Calculated properties

## monoclinic Pt₂Ag₅Au₄ (space group No. 10)
DFT-r2SCAN results
Drude plasma energy ħΩ_p: 5.71 eV
root-mean-square Fermi velocity: 8.38 ×10⁵ m/s
figure of merit ρ_0λ: 13.1 ×10⁻¹⁶ Ω m²
ħω_p,min: 4.00 eV
maximum plasma frequency: 7.64 eV
ρ × λ (best axis): 7.29 ×10⁻¹⁶ Ω m²

## Bi2O2(BO3) (space group Cmc21)
DFT-r2SCAN results
N(E_F) with SOC: 0.27 per eV per atom

## K2BeTe2 (space group Ibam)
r2SCAN+rVV10 results
m_e* along c: 0.62 m_0
electron m* (∥ a): 0.71 m_0
electron effective mass along b: 1.0 m_0

## Rb2ReBr5F (space group I4mm)
r2SCAN+rVV10 shifted to the HSE06 gap results
energy at which direct absorption first reaches 1 per micrometre: 3.21 eV
computed energy difference ΔE (absorption onset minus band gap): 0.47 eV
energy at which direct absorption first reaches 10 per micrometre: 3.25 eV
direct-transition absorption coefficient α(589 nm): 0.00 per μm
ideal solar conversion efficiency of a 0.5 micron thick PV cell without phonon-assisted absorption: 2.0 %